First-principles data

[PBEsol] LiSbO₂ (space group C2/c, monoclinic): crystal density = 5.369 g/cc, avg. NN distance r_NN = 2.301 Å, lattice parameter a = 10.51 Å, length of lattice vector b = 3.333 Å, unit cell dimension c = 5.774 Å, conventional unit cell angle β = 100.5 degrees
[PW91] 8H-SiC (space group P6₃mc, hexagonal), P63mc (form 1) before relaxation: calculated direct gap E_g,dir = 2.891 eV [measured: SiC (cubic, F-43m): smallest direct gap = 6.0 eV (300 K)]